DFT results

AgGaGeS₄ [I4̄] by SOGGA → harmonic mean of the directional hole effective masses 1.402 m₀
AgAuSn₈ [C222] by HSE06 → density of states within about 0.4 eV of the Fermi energy 0.388 states/eV per atom, largest normal-mode wavenumber at the simulation cell's Brillouin-zone center 144.1 1/cm